Computed values

Q: What does PET-MAD-S 1.6 (machine-learned potential) give for the neutral Hg vacancy (V_Hg) (2-fold site) in Cd1 Hg1 Te2 (P1, no. 1) (vs. pure elements, 24 atoms/cell)?
A: The ΔEf is 1.11 eV.

Task: estimate the PET-OMat-S (machine-learned potential) result for a neutral C-on-Si antisite (C_Si) in C2 Si1 Sn1 (P-4m2, no. 115) (vs. pure elements, 32 atoms/cell).
Answer: ΔEf 4.55 eV

Q: What does PBE give for the neutral Co vacancy (V_Co) in Co1 Ir1 (R-3m, no. 166) (-1.5% biaxial strain in the (0001) plane (cubic {111}), 32-atom supercell, Ir-rich conditions) (remark: not the ground state)?
A: The ΔEf is 1.71 eV.

Task: estimate the r2SCAN result for the neutral Mo vacancy (V_Mo) (6-fold site) in C3 Hf2 Mo2 (R3m, no. 160) (vs. pure elements, 28 atoms/cell).
Answer: ΔEf 4.85 eV

Q: What does PBE give for a neutral Ge-on-Si antisite (Ge_Si) (site 9 of 9) in Ge3 N16 Si9 (P1, no. 1) (vs. pure elements, 28 atoms/cell)?
A: The ΔEf is 2.55 eV.

Q: What does PBE give for the neutral N vacancy (V_N) (next to 3 Hf and 3 Zr) in Hf1 N3 Ti1 Zr1 (P3m1, no. 156) (vs. pure elements, 24 atoms/cell) (remark: doubtful: it includes the strain energy of another functional's geometry)?
A: The ΔEf is 3.49 eV.

Q: What does RPBE give for the neutral Ge vacancy (V_Ge) (site 2 of 3) in Ge1 Sn1 (P3m1, no. 156) (24-atom supercell, Ge-rich conditions) (remark: doubtful: it includes the strain energy of another functional's geometry)?
A: The ΔEf is -0.10 eV.

Q: What does PET-MAD-S 1.6+D3(BJ) (machine-learned potential) give for the neutral Sb vacancy (V_Sb) (site 2 of 3) in Bi1 Sb3 Se1 Te5 (Cm, no. 8) (vs. pure elements, 30 atoms/cell)?
A: The ΔEf is 1.83 eV.

Task: estimate the PBEsol result for the neutral Cu vacancy (V_Cu) in B2 YCu (32-atom supercell, Y-rich conditions).
Answer: ΔEf 0.62 eV

Task: estimate the rVV10 result for the neutral Sn self-interstitial (Sn_i) in Ge2 S3 Sb6 Sn1 Te9 (Cm, no. 8) (vs. pure elements, 42 atoms/cell) (remark: doubtful).
Answer: ΔEf 1.41 eV

Task: estimate the rev-vdW-DF2 result for the neutral Ga self-interstitial (Ga_i) in Ga3 Hf5 (P63/mcm, no. 193) (32-atom supercell, Ga-rich conditions) (remark: doubtful: it includes the strain energy of another functional's geometry).
Answer: ΔEf 0.22 eV

Task: estimate the PBE result for the neutral C vacancy (V_C) (next to 3 Ge and 1 Si) in C2 Ge3 Si3 (P3m1, no. 156) (vs. pure elements, 32 atoms/cell).
Answer: ΔEf -0.31 eV

Task: estimate the PET-OMAD-S (machine-learned potential) result for a neutral Se-on-S antisite (site 4 of 4) in In8TeSeS6 (Cm) (32-atom cell, from the pure elements) (remark: doubtful: it relaxed to a cell whose proportions differ from the given one's by over 8%).
Answer: ΔEf 0.15 eV

Q: What does PBE give for the neutral O vacancy (V_O) in 3R-CuScO2 (vs. pure elements, 28 atoms/cell)?
A: The ΔEf is 5.16 eV.

Task: estimate the PET-OMAD-S (machine-learned potential) result for the neutral Al vacancy (V_Al) (site 3 of 5) in Al7 Pt1 Ti4 (Pmmm, no. 47) (vs. pure elements, 24 atoms/cell).
Answer: ΔEf 2.41 eV

Q: What does r2SCAN give for neutral O in an interstitial position (O_i) in Bi1 Pt1 Y1 (R3m, no. 160) (biaxially strained by -1.5% in the (111) plane, supercell of 24 atoms, pure-element chemical potentials) (remark: doubtful: it includes the strain energy of another functional's geometry)?
A: The ΔEf is -1.50 eV.